Simulation summary

formula, system, theory, remark, result
CH2CHCCH2 adsorbed on Mo(110) precovered with 8.0 O per nm², 1.12 nm² cell, rev-vdW-DF2, "this method missed its lab check on clean surfaces; the layer rearranges into a higher form than its reference, and a lower one may exist", formation energy (against CH4(g) and H2(g)) 3.01 eV; change in adsorption energy from the clean surface (positive if weaker) 0.99 eV
one Cl atom replacing one O atom in amorphous In-Ga-Zn oxide (In:Ga:Zn atomic ratio 1:1:2), "on an O site originally bonded to In (2.04 Å), Zn (2.07 Å), Zn (2.10 Å), In (2.17 Å), E_F at the CBM, referenced to ½Cl2 and ½O2", r²SCAN, a learned potential made the glass; not checked against measurements; one site in one model; includes a lasting rearrangement of the glass, formation energy (charge +1) 0.20 eV
BH/Pt(111) adsorption system, -, optB88-vdW//rev-vdW-DF2, the same calculation in rev-vdW-DF2 missed its lab check, formation energy (against BH3(g) and H2(g)) -2.23 eV
CH3C(CH2)O/W(110) adsorption system, -, r²SCAN+rVV10//rev-vdW-DF2, the same calculation in rev-vdW-DF2 missed its lab check, "formation energy (against CH4(g), H2O(g) and H2(g)) 0.99 eV"
CH3CNHCH adsorbed on Co/Si-terminated CoSi2(110), -, RPBE//rev-vdW-DF2, the same calculation in rev-vdW-DF2 missed its lab check, "formation energy (against CH4(g), NH3(g) and H2(g)) 4.31 eV"
NiCl on Al/Ni-terminated NiAl(110) with 5.3 preadsorbed C2H5 per nm², 0.94 nm² surface supercell, r²SCAN+rVV10//rev-vdW-DF2, the same calculation in rev-vdW-DF2 missed its lab check on clean surfaces; an adsorbed state may be short-lived; the layer has a lower arrangement that the search missed, "formation energy (against Ni(s), HCl(g) and H2(g)) -1.01 eV; change in adsorption energy from the clean surface (positive if weaker) -0.62 eV"
Al(N(CH3)2)(acac) adsorbed on Al/Cu-terminated η2-CuAl(001) (axes b < c < a), acac: acetylacetonate, r²SCAN+rVV10//rev-vdW-DF2, the same calculation in rev-vdW-DF2 missed its lab check, "formation energy (against Al(s), CH4(g), H2O(g), NH3(g) and H2(g)) 3.37 eV"
SiH3SiH2SiH2 adsorbed on Ru/Si-terminated CsCl-type RuSi(110) precovered with 7.2 Cl per nm², 0.97 nm² surface supercell, optB88-vdW//rev-vdW-DF2, "the same calculation in rev-vdW-DF2 missed its lab check on clean surfaces; the surface itself rearranges; the layer rearranges into a higher form than its reference, and a lower one may exist", formation energy (against SiH4(g) and H2(g)) -0.93 eV
interstitial H near the interface of SiO2 on relaxed Si0.25Ge0.75(001), "8.7 Å into the Si0.25Ge0.75 from interface 1, bonded to 1 Ge + 1 Si at charge +1, bonded to 1 Si at charge -1, Fermi level at the VBM of Si0.25Ge0.75, against H2 molecules", r²SCAN, one site in one model; not checked against measurements, formation energy (charge 0) 1.67 eV
Ta(CO)2(ads) on nitrogen-terminated ε-TaN(10-11), -, optB88-vdW//rev-vdW-DF2, the same calculation in rev-vdW-DF2 missed its lab check, "formation energy (against Ta(s), CH4(g), H2O(g) and H2(g)) 1.09 eV"
near-interface Zn_Si in an a-SiO2/a-InGaZnO4 stack, "0.5 Å into the amorphous SiO2 from interface 2, at a site bonded to 4 O, Fermi level at the VBM of amorphous InGaZnO4, against hcp Zn and Si", HSE, one site in one model; includes a wider rearrangement of the stack; not converged with the cell's size; a hybrid's energy for a metal is a doubtful reference; not checked against measurements, formation energy (charge -1) 8.65 eV; formation energy (charge -2) 10.10 eV
In on Hf's site near the interface of amorphous HfO2 on amorphous InGaZnO4, "5.7 Å into the amorphous HfO2 from interface 1, at a site bonded to 7 O, Fermi level at the VBM of amorphous InGaZnO4, against tetragonal In and hcp Hf", r²SCAN, one site in one model; not checked against measurements, formation energy (charge -1) 7.95 eV
interstitial O near the interface of orthorhombic Hf0.5Zr0.5O2(100) on amorphous SiO2, "0.4 Å into the orthorhombic Hf0.5Zr0.5O2 from interface 1, bonded to 1 Hf + 2 O at charge +2, bonded to 1 Hf + 1 Si + 1 Zr at charge -2, Fermi level at the VBM of orthorhombic Hf0.5Zr0.5O2, against O2 molecules", HISS, one site in one model; the defect moves or rebonds away from this site; not checked against measurements, formation energy (charge 0) 1.17 eV; formation energy (charge -1) 4.31 eV; formation energy (charge -2) 6.49 eV
Hf(CH3NCH2) adsorbed on Si-terminated HfSi(210) (axes b < c < a), -, optB88-vdW//rev-vdW-DF2, the same calculation in rev-vdW-DF2 missed its lab check, "formation energy (against Hf(s), CH4(g), NH3(g) and H2(g)) 1.79 eV"
Rh(C2H4)2 on Al/Rh-terminated RhAl(110) with 4.0 preadsorbed Al(CH3) per nm², 1.01 nm² surface supercell, rev-vdW-DF2, this method missed its lab check on clean surfaces; an adsorbed state may be short-lived, "formation energy (against Rh(s), CH4(g) and H2(g)) 3.17 eV; change in adsorption energy from the clean surface (positive if weaker) -0.06 eV"
interstitial hydrogen near the interfaces of Si3N4 with the two polar faces of Al0.25Ga0.75N, "5.7 Å into the amorphous Si3N4 from interface 2, the N face, (000-1), of Al0.25Ga0.75N against Si3N4, bonded to 1 N at charge +1, bonded to 1 Si at charge -1, Fermi level at the VBM of Al0.25Ga0.75N, against H2 molecules", HISS, "one site in one model; its rebonding leaves an atom further out short of a bond; the H stays a proton, with its electrons on the stack's own atoms; not checked against measurements", formation energy (charge 0) 2.22 eV